Calculated properties

1. Al2AsSb (space group P-4m2), substitutional Bi on the As site, ordered phase of the alloy: r2SCAN+rVV10 Bader charge on Bi for defect charge state q = 0 -1.71 e
2. orthorhombic perovskite O3PbZr (space group Pbam), substitutional Bi on the Pb site, Wyckoff letter h, multiplicity 4, 8-fold coordinated by O, mean bond length 2.73 Å: r2SCAN (remark: this charge state isn't settled) Bader charge on Bi for defect charge state q = +3 1.94 e, Bader charge on Bi for defect charge state q = +1 1.93 e, Bader charge on Bi for defect charge state q = -5 -0.82 e
3. AlGa3P4 (space group P-43m), substitutional Bi on the P site, ordered phase of the alloy: r2SCAN Bader charge on Bi for defect charge state q = 0 -0.75 e
4. AsGeSe (space group Pnna), substitutional Bi on the Se site: r2SCAN+rVV10 Bader charge on Bi for defect charge state q = +1 0.57 e, Bader charge on Bi for defect charge state q = 0 0.35 e, Bader charge on Bi for defect charge state q = -1 0.12 e